Computed values

| compound | space group | method | result |
|---|---|---|---|
| Zr₄CoIrPt₂Cu₄Al₄ | I-42m | r²SCAN | mass density 9.230 g cm⁻³; average distance from each atom to its closest neighbor 2.648 Å; length of lattice vector a 6.249 Å; length of lattice vector c 12.61 Å; mean interatomic distance between iridium and its 8 nearest neighbouring atoms 2.732 Å; mean interatomic distance between cobalt and its 8 nearest neighbouring atoms 2.643 Å |
| ScTiVIr₂ | I-4m2 | r²SCAN | mass density 9.875 g cm⁻³; average distance from each atom to its closest neighbor 2.609 Å; mean interatomic distance between scandium and its 16 nearest neighbouring atoms 3.250 Å |
| Ba₂MoWO₆ | Fm-3m | r²SCAN | mass density 7.972 g cm⁻³; average distance from each atom to its closest neighbor 2.168 Å; length of lattice vector a 8.153 Å; mean interatomic distance between molybdenum and its 6 nearest neighbouring atoms 2.104 Å; mean interatomic distance between tungsten and its 6 nearest neighbouring atoms 1.973 Å |
| Hg₂Sn₄TeSSe₄ | Cmmm | r²SCAN | mass density 7.079 g cm⁻³; average distance from each atom to its closest neighbor 2.891 Å; length of lattice vector a 5.882 Å; b 18.32 Å; length of lattice vector c 5.885 Å; mean interatomic distance between mercury and its 6 nearest neighbouring atoms 3.015 Å |
| Fe₂Co₅PtNi₄ | P-1 | r²SCAN | mass density 10.21 g cm⁻³; average distance from each atom to its closest neighbor 2.456 Å; length of lattice vector a 5.027 Å; b 5.583 Å; length of lattice vector c 5.665 Å; mean interatomic distance between platinum and its 12 nearest neighbouring atoms 2.546 Å |
| CsUO₃Br | P2₁/m | r²SCAN | mass density 5.660 g cm⁻³; average distance from each atom to its closest neighbor 2.297 Å; length of lattice vector a 7.818 Å; b 4.186 Å; length of lattice vector c 9.242 Å; conventional unit-cell parameter β 104.6 deg |
| Sr6TiMnSn2O14 | Amm2 | r²SCAN | mass density 5.644 g cm⁻³; average distance from each atom to its closest neighbor 2.106 Å; length of lattice vector a 5.601 Å; b 5.601 Å; length of lattice vector c 20.44 Å; mean interatomic distance between manganese and its 6 nearest neighbouring atoms 1.933 Å |
| Ag3Al2GaS6 | P31m | HSE | mass density 4.777 g cm⁻³; average distance from each atom to its closest neighbor 2.414 Å; length of lattice vector a 6.122 Å; length of lattice vector c 6.851 Å; mean interatomic distance between aluminum and its 6 nearest neighbouring atoms 2.420 Å; mean interatomic distance between gallium and its 6 nearest neighbouring atoms 2.460 Å |
| Zr₂Ti₂Te₃Se₄S | Pm | r2SCAN+D3(BJ) | mass density 5.478 g cm⁻³; average distance from each atom to its closest neighbor 2.612 Å; length of lattice vector a 6.460 Å; b 3.714 Å; length of lattice vector c 12.75 Å; conventional unit-cell parameter β 90.24 deg |
| Zr3PdPtNiAl3 | P-6 | r²SCAN | mass density 7.719 g cm⁻³; average distance from each atom to its closest neighbor 2.637 Å; length of lattice vector a 7.066 Å; length of lattice vector c 3.556 Å; mean interatomic distance between platinum and its 9 nearest neighbouring atoms 2.779 Å; mean interatomic distance between palladium and its 9 nearest neighbouring atoms 2.779 Å |
| Nb₃VRh₄In₂ | Amm2 | r²SCAN | mass density 9.827 g cm⁻³; average distance from each atom to its closest neighbor 2.684 Å; length of lattice vector a 4.431 Å; b 4.432 Å; length of lattice vector c 16.70 Å; mean interatomic distance between vanadium and its 8 nearest neighbouring atoms 2.710 Å |
| Pd4Pt4In | I4/mmm | r²SCAN | mass density 15.75 g cm⁻³; average distance from each atom to its closest neighbor 2.774 Å; length of lattice vector a 8.464 Å; length of lattice vector c 3.886 Å; mean interatomic distance between platinum and its 12 nearest neighbouring atoms 2.792 Å; mean interatomic distance between palladium and its 12 nearest neighbouring atoms 2.800 Å |
| Sc3GaN4 | C2/c | r²SCAN | mass density 4.914 g cm⁻³; average distance from each atom to its closest neighbor 2.192 Å; length of lattice vector a 10.83 Å; b 6.315 Å; length of lattice vector c 5.446 Å; conventional unit-cell parameter β 109.0 deg |
| TiNb₅C₂As₂ | Amm2 | r²SCAN | mass density 7.793 g cm⁻³; average distance from each atom to its closest neighbor 2.251 Å; length of lattice vector a 8.152 Å; b 3.348 Å; length of lattice vector c 10.72 Å; mean interatomic distance between niobium and its 2 nearest neighbouring atoms 2.214 Å |
| RuPb₂ | I4/mcm | r²SCAN | mass density 13.08 g cm⁻³; average distance from each atom to its closest neighbor 2.886 Å; length of lattice vector a 6.639 Å; length of lattice vector c 5.937 Å; mean interatomic distance between lead and its 15 nearest neighbouring atoms 3.346 Å |
| Ga₂InB₃AsSb₅ | Pmm2 | r²SCAN | mass density 5.786 g cm⁻³; average distance from each atom to its closest neighbor 2.388 Å; length of lattice vector a 3.972 Å; b 12.00 Å; length of lattice vector c 5.842 Å; mean interatomic distance between boron and its 4 nearest neighbouring atoms 2.347 Å |
| FeRuCo₈Cu₆ | Fmmm | GGA-PBEsol | mass density 9.488 g cm⁻³; average distance from each atom to its closest neighbor 2.466 Å; length of lattice vector a 7.010 Å; b 7.213 Å; length of lattice vector c 13.98 Å; mean interatomic distance between ruthenium and its 12 nearest neighbouring atoms 2.516 Å |
| Nb₄VMo₃Cr₁₆ | P-43m | r²SCAN | mass density 8.088 g cm⁻³; average distance from each atom to its closest neighbor 2.540 Å; length of lattice vector a 6.816 Å; mean interatomic distance between vanadium and its 16 nearest neighbouring atoms 2.844 Å; mean interatomic distance between molybdenum and its 16 nearest neighbouring atoms 2.861 Å |
| Sc₄Bi₄Te₃Se | I4mm | r²SCAN | mass density 7.585 g cm⁻³; average distance from each atom to its closest neighbor 2.948 Å; length of lattice vector a 6.065 Å; length of lattice vector c 17.59 Å; mean interatomic distance between tellurium and its 5 nearest neighbouring atoms 3.090 Å; mean interatomic distance between selenium and its 5 nearest neighbouring atoms 3.057 Å |
| Al₅As₂Sb₃ | Cm | r²SCAN | mass density 4.043 g cm⁻³; average distance from each atom to its closest neighbor 2.528 Å; length of lattice vector a 14.03 Å; b 4.230 Å; length of lattice vector c 10.35 Å; conventional unit-cell parameter β 119.6 deg |
| ScSnGe2 | Cmcm | r²SCAN | mass density 6.232 g cm⁻³; average distance from each atom to its closest neighbor 2.786 Å; length of lattice vector a 5.962 Å; b 10.12 Å; length of lattice vector c 5.459 Å; mean interatomic distance between germanium and its 12 nearest neighbouring atoms 3.105 Å |
| Hf2ZrPt2Se10 | Cm | HSE06+D3 | mass density 7.370 g cm⁻³; average distance from each atom to its closest neighbor 2.573 Å; length of lattice vector a 14.19 Å; b 3.720 Å; length of lattice vector c 13.90 Å; conventional unit-cell parameter β 90.11 deg |
| PbCd₃Se₃S | Cm | r²SCAN | mass density 5.850 g cm⁻³; average distance from each atom to its closest neighbor 2.630 Å; length of lattice vector a 15.43 Å; b 4.391 Å; length of lattice vector c 7.191 Å; conventional unit-cell parameter β 108.6 deg |
| Al2SiGeO6 | P31m | HSE | mass density 3.720 g cm⁻³; average distance from each atom to its closest neighbor 1.748 Å; length of lattice vector a 4.764 Å; length of lattice vector c 5.692 Å; mean interatomic distance between germanium and its 3 nearest neighbouring atoms 1.795 Å; mean interatomic distance between silicon and its 3 nearest neighbouring atoms 1.643 Å |
| Ir₂CoNiRh₂Al₈ | Imm2 | r²SCAN | mass density 7.728 g cm⁻³; average distance from each atom to its closest neighbor 2.509 Å; length of lattice vector a 5.692 Å; b 8.319 Å; length of lattice vector c 8.383 Å; mean interatomic distance between cobalt and its 12 nearest neighbouring atoms 2.624 Å |
| NbTa8 | I4/mmm | r²SCAN | mass density 15.72 g cm⁻³; average distance from each atom to its closest neighbor 2.858 Å; length of lattice vector a 9.926 Å; length of lattice vector c 3.304 Å; mean interatomic distance between tantalum and its 8 nearest neighbouring atoms 2.865 Å |
| Ag₂AlGaTe₄ | P2₁ | HSE | mass density 5.605 g cm⁻³; average distance from each atom to its closest neighbor 2.675 Å; length of lattice vector a 7.568 Å; b 8.417 Å; length of lattice vector c 8.398 Å; conventional unit-cell parameter β 114.3 deg |
| TaRuCuPt3 | R3m | GGA-PBEsol | mass density 17.20 g cm⁻³; average distance from each atom to its closest neighbor 2.497 Å; length of lattice vector a 5.198 Å; length of lattice vector c 11.53 Å; mean interatomic distance between copper and its 6 nearest neighbouring atoms 2.437 Å; mean interatomic distance between platinum and its 6 nearest neighbouring atoms 2.545 Å |
| Y₂Pd₁₂BiSb | I4/mmm | r²SCAN | mass density 10.92 g cm⁻³; average distance from each atom to its closest neighbor 2.844 Å; length of lattice vector a 8.114 Å; length of lattice vector c 8.248 Å; mean interatomic distance between antimony and its 12 nearest neighbouring atoms 2.860 Å; mean interatomic distance between bismuth and its 12 nearest neighbouring atoms 2.909 Å |
| Sn₂GeTeSe₃ | Cm | GGA-PBEsol | mass density 6.104 g cm⁻³; average distance from each atom to its closest neighbor 2.787 Å; length of lattice vector a 14.71 Å; b 3.961 Å; length of lattice vector c 6.956 Å; conventional unit-cell parameter β 115.0 deg |
| Zr₂IClBr₄ | Amm2 | r2SCAN+D3(BJ) | mass density 4.288 g cm⁻³; average distance from each atom to its closest neighbor 2.677 Å; length of lattice vector a 6.264 Å; b 11.68 Å; length of lattice vector c 7.032 Å; mean interatomic distance between iodine and its 2 nearest neighbouring atoms 2.862 Å |
| CsLaSnF₆ | P321 | r²SCAN | mass density 5.321 g cm⁻³; average distance from each atom to its closest neighbor 2.358 Å; length of lattice vector a 6.885 Å; length of lattice vector c 7.670 Å; mean interatomic distance between tin and its 6 nearest neighbouring atoms 2.456 Å |